First-principles data

1. sphene (CaTiSiO5) in No. 15, holes: r2SCAN + SOC Seebeck coefficient at 600 K and a carrier concentration of 1e+18 cm⁻³ 810 uV/K, Seebeck coefficient at 600 K and a carrier concentration of 1e+19 cm⁻³ 612 uV/K, Seebeck coefficient at 600 K and a carrier concentration of 1e+20 cm⁻³ 414 uV/K, Seebeck coefficient at 600 K and a carrier concentration of 1e+21 cm⁻³ 221 uV/K
2. cubic ZnIr2S4 in No. 227, electrons: r2SCAN + SOC (remark: The undoped crystal's own electrons and holes change the coefficient by 10 μV/K or more up to 10¹⁸ per cm³ at 900 K, and the second set's often at heavier doping and lower temperature too. Those values hang on the gap, and on giving electrons and holes the same relaxation time. r2SCAN usually makes a gap too narrow. HSE06 gives these bands a gap of 2.13 eV) Seebeck coefficient at 600 K and a carrier concentration of 1e+18 cm⁻³ -693 uV/K, Seebeck coefficient at 600 K and a carrier concentration of 1e+19 cm⁻³ -495 uV/K, Seebeck coefficient at 600 K and a carrier concentration of 1e+20 cm⁻³ -302 uV/K, Seebeck coefficient at 600 K and a carrier concentration of 1e+21 cm⁻³ -137 uV/K
3. Ba4ZrTi3O12 in R-3m, holes: HSE06 + SOC Seebeck coefficient at 600 K and a carrier concentration of 1e+18 cm⁻³ 736 uV/K, Seebeck coefficient at 600 K and a carrier concentration of 1e+19 cm⁻³ 538 uV/K, Seebeck coefficient at 600 K and a carrier concentration of 1e+20 cm⁻³ 342 uV/K, Seebeck coefficient at 600 K and a carrier concentration of 1e+21 cm⁻³ 164 uV/K
4. rhombohedral InSbTe3 in No. 160, holes: r2SCAN + SOC (remark: The undoped crystal's own electrons and holes change the coefficient by 10 μV/K or more up to 10¹⁹ per cm³ at 300 K, up to 10²⁰ at 600 K and up to 10²⁰ at 900 K, and the second set's often at heavier doping and lower temperature too. Those values, of which some even have their sign reversed, hang on the overlap, and on giving electrons and holes the same relaxation time. r2SCAN can close a real gap. HSE06 gives these bands a gap of 0.12 eV) Seebeck coefficient at 600 K and a carrier concentration of 1e+18 cm⁻³ -82 uV/K, Seebeck coefficient at 600 K and a carrier concentration of 1e+19 cm⁻³ -60 uV/K, Seebeck coefficient at 600 K and a carrier concentration of 1e+20 cm⁻³ 94 uV/K, Seebeck coefficient at 600 K and a carrier concentration of 1e+21 cm⁻³ 72 uV/K
5. GaAl3N4 in Cm, electrons: HSE06 + SOC Seebeck coefficient at 600 K and a carrier concentration of 1e+18 cm⁻³ -422 uV/K, Seebeck coefficient at 600 K and a carrier concentration of 1e+19 cm⁻³ -230 uV/K, Seebeck coefficient at 600 K and a carrier concentration of 1e+20 cm⁻³ -79 uV/K
6. cubic perovskite CsSrCl3, electrons: HSE06 + SOC Seebeck coefficient at 600 K and a carrier concentration of 1e+18 cm⁻³ -471 uV/K, Seebeck coefficient at 600 K and a carrier concentration of 1e+19 cm⁻³ -276 uV/K, Seebeck coefficient at 600 K and a carrier concentration of 1e+20 cm⁻³ -108 uV/K
7. monoclinic CuCdAlS3 in No. 8, electrons: HSE06 + SOC Seebeck coefficient at 600 K and a carrier concentration of 1e+18 cm⁻³ -393 uV/K, Seebeck coefficient at 600 K and a carrier concentration of 1e+19 cm⁻³ -204 uV/K, Seebeck coefficient at 600 K and a carrier concentration of 1e+20 cm⁻³ -67 uV/K
8. Ag2SnTeS2 in Cmc21, electrons: r2SCAN + SOC (remark: The undoped crystal's own electrons and holes change the coefficient by 10 μV/K or more up to 10¹⁸ per cm³ at 900 K, and the second set's often at heavier doping and lower temperature too. Those values hang on the gap, and on giving electrons and holes the same relaxation time. r2SCAN usually makes a gap too narrow. HSE06 gives these bands a gap of 1.06 eV) Seebeck coefficient at 600 K and a carrier concentration of 1e+18 cm⁻³ -308 uV/K, Seebeck coefficient at 600 K and a carrier concentration of 1e+19 cm⁻³ -142 uV/K, Seebeck coefficient at 600 K and a carrier concentration of 1e+20 cm⁻³ -59 uV/K
9. orthorhombic MgZnO2 in No. 26, electrons: r2SCAN + SOC Seebeck coefficient at 600 K and a carrier concentration of 1e+18 cm⁻³ -431 uV/K, Seebeck coefficient at 600 K and a carrier concentration of 1e+19 cm⁻³ -239 uV/K, Seebeck coefficient at 600 K and a carrier concentration of 1e+20 cm⁻³ -85 uV/K
10. tetragonal CuAl3As2Se2 in No. 115, electrons: HSE06 + SOC Seebeck coefficient at 600 K and a carrier concentration of 1e+18 cm⁻³ -572 uV/K, Seebeck coefficient at 600 K and a carrier concentration of 1e+19 cm⁻³ -376 uV/K, Seebeck coefficient at 600 K and a carrier concentration of 1e+20 cm⁻³ -190 uV/K, Seebeck coefficient at 600 K and a carrier concentration of 1e+21 cm⁻³ -65 uV/K
11. NbO(PO4) in Pna21, electrons: HSE06 + SOC Seebeck coefficient at 600 K and a carrier concentration of 1e+18 cm⁻³ -718 uV/K, Seebeck coefficient at 600 K and a carrier concentration of 1e+19 cm⁻³ -520 uV/K, Seebeck coefficient at 600 K and a carrier concentration of 1e+20 cm⁻³ -320 uV/K, Seebeck coefficient at 600 K and a carrier concentration of 1e+21 cm⁻³ -112 uV/K
12. L12 ScAl3 in No. 221, holes: r2SCAN + SOC (remark: The undoped crystal's own electrons and holes change the coefficient by 10 μV/K or more up to 10²¹ per cm³ at 300 K, up to 10²¹ at 600 K and up to 10²¹ at 900 K, and the second set's often at heavier doping and lower temperature too. Those values hang on the overlap, and on giving electrons and holes the same relaxation time. r2SCAN can close a real gap. HSE06 gives these bands no gap) Seebeck coefficient at 600 K and a carrier concentration of 1e+18 cm⁻³ 2 uV/K, Seebeck coefficient at 600 K and a carrier concentration of 1e+19 cm⁻³ 2 uV/K, Seebeck coefficient at 600 K and a carrier concentration of 1e+20 cm⁻³ 2 uV/K, Seebeck coefficient at 600 K and a carrier concentration of 1e+21 cm⁻³ 1 uV/K